First-principles data

Ga8Ge2As8H9Cl8F (P3m1); r2SCAN+rVV10; theoretical density 3.58 g/cc; energy relative to the most stable decomposition products 48 meV atom⁻¹; cohesion energy 3.06 eV atom⁻¹
NbZrPbTlO6 (R3m); r²SCAN; theoretical density 8.12 g/cc; energy relative to the most stable decomposition products 41 meV atom⁻¹; cohesion energy 5.91 eV atom⁻¹
FeSi2O5 (Cccm); r2SCAN+U; theoretical density 2.75 g/cc; energy relative to the most stable decomposition products 47 meV atom⁻¹
ThRa6O8 (Fm-3m); r²SCAN; theoretical density 7.91 g/cc; energy relative to the most stable decomposition products 25 meV atom⁻¹; cohesion energy 5.34 eV atom⁻¹